Computed values

cubic Y₂O₃, complex formed by an aluminum substitutional on yttrium and a nitrogen substitutional on oxygen, charge +3, C1 symmetry, local vibrational mode: the 4th highest of 6, mainly a stretch of O-Al by r2SCAN (remark: its lab check passed, but had no case like this) → harmonic wavenumber 690 cm-1, harmonic wavenumber (¹⁵N in place of ¹⁴N at the defect's N) 690 cm-1, harmonic wavenumber (¹⁸O in place of ¹⁶O at an O 1.78 Å from the defect's Al) 675 cm-1
bare α-quartz SiO₂(0001), closed by siloxane bridges, band of the antisymmetric deformation of CH3 bonded to N (4 modes per cell) at the reacting site after the step SiMe3(NMe2) → SiMe3* + NMe2*, 1.4 nm² cell by rev-vdW-DF2 (remark: such values missed their lab check in r2SCAN+rVV10; the product may have lower forms) → harmonic wavenumber (intensity-weighted mean) 1450 cm-1
β-Si₃N₄(0001) surface terminated with 6.0 NH₂ and 6.0 NH per nm², loss peak (mostly the antisymmetric N-C stretch of CH3 bonded to N) in the infrared difference spectrum (after less before, reacting groups only, field normal to the surface, 20 cm-1 line width) of the step N-Hf(NH2)(NMe2)2* + NH3 → N-Hf(NH2)2(NMe2)* + HNMe2 (earlier: Hf(NMe2)4 binds at N-H and loses NMe2 as HNMe2, then NH3 replaces the grafted group's NMe2 with NH2, releasing HNMe2), 1.5 nm² cell by r2SCAN+rVV10 (remark: such values missed their lab check in r2SCAN+rVV10; the product may have lower forms) → harmonic wavenumber 1173 cm-1
bare (111)-oriented Al, band of the symmetric Mo-C stretch of C bonded to Mo and O (one mode per cell) at the reacting site after the step Mo(CO)6 → Mo(CO)5* + CO*, 1.1 nm² cell by PBEsol (remark: such values missed their lab check in r2SCAN+rVV10; the product may have lower forms) → harmonic wavenumber 468 cm-1
bare Mo(110), band of the rock of CH3 bonded to C (mixed with the wag of CH2 bonded to C and three Mo; C-C stretch of CH3 bonded to C; the higher in wavenumber of 2 such; one mode per cell) at the reacting site before the step Et* + H* → C2H6 (earlier: C2H6 dissociates at a bond to H), 1.1 nm² cell by rev-vdW-DF2 (remark: such values missed their lab check in r2SCAN+rVV10) → harmonic wavenumber 1017 cm-1
amine-functionalized monoclinic HfO₂(001) (3.8 bridging NH₂ per nm², 3.8 bridging OH per nm²), band of the scissor of NH2 bonded to two Hf (2 modes per cell) at the reacting site before the step N-H* + MoO2Cl2 → N-MoO2Cl* + HCl, 1.1 nm² cell by PBEsol (remark: such values missed their lab check in r2SCAN+rVV10) → harmonic wavenumber (intensity-weighted mean) 1488 cm-1
Si(100)-(2×1)-H phase with all dimers doubly occupied as H–Si–Si–H, band of the bend of CH bonded to two C and Si (mixed with the bend of CH bonded to two C; C-C stretch of CH bonded to two C; the highest in wavenumber of 3 such; one mode per cell) at the reacting site after the step Si-H* + CoCp2 → Si-C5H5* + CoH(C5H5), 1.2 nm² cell by r2SCAN+rVV10 (remark: the product may have lower forms) → harmonic wavenumber 1230 cm-1, harmonic wavenumber with D in place of H 992 cm-1
bixbyite In2O3 [Ia-3], C on O's site next to Ti on In's site, charge +1, C1 symmetry, local vibrational mode: the 2nd highest of 2 by PBEsol at r2SCAN's lattice (remark: its lab check passed, but had no case like this) → harmonic wavenumber 684 cm-1
Ge, complex formed by boron at a substitutional site and bismuth at a substitutional site, at the measured lattice, charge 0, C3v symmetry, local vibrational mode: the highest of 2, 2-fold degenerate by r2SCAN → harmonic wavenumber 561 cm-1, harmonic wavenumber (64-site cell, one k-point) 545 cm-1, harmonic wavenumber (¹⁰B in place of ¹¹B at the defect's B) 587 cm-1
A-type La₂O₃, complex formed by a nitrogen substitutional on oxygen and a silicon substitutional on lanthanum, charge +2, at a 4-fold site of O, C1 symmetry, local vibrational mode: the 2nd highest of 5, shared by the defect's N and Si by PBEsol at r2SCAN's lattice (remark: its lab check passed, but had no case like this) → harmonic wavenumber 850 cm-1
bare (111)-oriented Ir, band of the symmetric C-H stretch of CH2 bonded to C and Zn (one mode per cell) at the reacting site before the step ZnEt* → Zn* + Et* (earlier: ZnEt2 dissociates at its bond to Et), 1.0 nm² cell by r2SCAN+rVV10 (remark: such values missed their lab check in r2SCAN+rVV10; noisy force constants) → harmonic wavenumber 3019 cm-1, anharmonic wavenumber (Morse estimate) 2887 cm-1, harmonic wavenumber with D in place of H 2192 cm-1
Ru(0001), with a quarter layer of O in hcp hollows (2×2), band of the C-H stretch of CH3 bonded to N (the highest in wavenumber of 3 such; 3 modes per cell) at the reacting site after the step Ti(NMe2)4 → Ti(NMe2)3* + NMe2*, 1.0 nm² cell by PBEsol (remark: such values missed their lab check in r2SCAN+rVV10; the product may have lower forms) → harmonic wavenumber (intensity-weighted mean) 2917 cm-1
amorphous InGaZnO4 with 6.9 OH per nm², band of the antisymmetric C-H stretch of CH3 bonded to C (4 modes per cell) at the reacting site after the step O-AlMe(OiPr)* + H2O → O-Al(OH)(OiPr)* + CH4 (earlier: AlMe2(OiPr) monomer binds at O-H and loses Me as CH4), 1.2 nm² cell by r2SCAN+rVV10 (remark: such values missed their lab check in r2SCAN+rVV10; one small patch, and a learned potential made the glass; the product may have lower forms) → harmonic wavenumber (intensity-weighted mean) 3095 cm-1, anharmonic wavenumber (Morse estimate) 2968 cm-1, harmonic wavenumber with D in place of H 2292 cm-1
β-Ga2O3 [C2/m], Mg on Ga's site next to S on O's site, charge +3, at a 6-fold site of Ga and a 3-fold site of O, C1 symmetry, local vibrational mode: the 2nd highest of 2, mainly a stretch of O-S by RPBE at r2SCAN's lattice (remark: its lab check passed, but had no case like this; may lie within the host's longitudinal optical band) → harmonic wavenumber 804 cm-1
GaN, complex formed by a zinc substitutional on gallium and the beryllium interstitial, charge +1, Cs symmetry, local vibrational mode: the 6th highest of 7, mostly of atoms other than the defect's Be, in a phonon gap by r2SCAN (remark: its lab check passed, but had no case like this) → harmonic wavenumber 454 cm-1
OH-terminated 4H-SiC(0001) (one OH per surface Si atom), band of the bend of OH bonded to Si (9 modes per cell) at the reacting site before the step O-H* + MoO2Cl2 → O-MoO2Cl* + HCl, 1.0 nm² cell by PBEsol (remark: an idealized termination) → harmonic wavenumber (intensity-weighted mean) 1042 cm-1
GaAs, complex formed by a boron substitutional on gallium and a magnesium substitutional on gallium, charge -1, Cs symmetry, local vibrational mode: the highest of 6 by RPBE at r2SCAN's lattice → harmonic wavenumber (64-site cell, one k-point) 555 cm-1
2H-MoS2 [P63/mmc], O on S's site, 2H polytype, at the measured lattice, charge 0, C3v symmetry, local vibrational mode: the 3rd highest of 3, mostly of atoms other than the defect's O, in a phonon gap by PBEsol (remark: its lab check passed, but had no case like this) → harmonic wavenumber 245 cm-1
AlN, complex formed by a boron substitutional on aluminum and a calcium substitutional on aluminum, charge -1, Cs symmetry, local vibrational mode: the 3rd highest of 3, mostly of atoms other than the defect's B, in a phonon gap by HSE06 at r2SCAN's lattice (remark: its lab check passed, but had no case like this) → harmonic wavenumber 605 cm-1
clean (001) surface of Si₀.₂₅Ge₀.₇₅, 2×1-reconstructed, band of the rock of SiH2 bonded to C and Si (mixed with the motion of the slab's own bonds; one mode per cell) at the reacting site after the step SiH3CH3(g) → SiH2CH3* + H* (at the two atoms of one dimer (bare Si and bare Si)), 2.5 nm² cell by rev-vdW-DF2 (remark: the product may have lower forms) → harmonic wavenumber 432 cm-1
cubic C [Fd-3m], complex formed by sulfur at a substitutional site and the hydrogen interstitial, charge 0, Cs symmetry, local vibrational mode: the 3rd highest of 3, a bend or wag of H across its bond to S by HSE06 at r2SCAN's lattice → harmonic wavenumber 1832 cm-1
fluorinated α-Al2O3(0001), with 15.3 bridging F per nm², band of the antisymmetric Al-F stretch of F bonded to two Al (mixed with the Al-F stretch of F bonded to two Al; the higher in wavenumber of 2 such; 2 modes per cell), 1.4 nm² cell by r2SCAN+rVV10 (remark: such values missed their lab check in r2SCAN+rVV10) → harmonic wavenumber (intensity-weighted mean) 584 cm-1
Si₀.₅Ge₀.₅(100) bearing OH at the Si end and H at the Ge end of each dimer, zigzagging along the dimer row, band of the bend of OH bonded to Si (mixed with the Si-O stretch of OH bonded to Si; motion of the slab's own bonds; 2 modes per cell) at the reacting site after the step O-H* + MoO2Cl2 → O-MoO2Cl* + HCl, 1.2 nm² cell by PBEsol (remark: one random arrangement of the alloy; the product may have lower forms) → harmonic wavenumber (intensity-weighted mean) 922 cm-1